Simulation summary

Li11Ti5O16 (P-1) / r²SCAN / Young's modulus E 179 GPa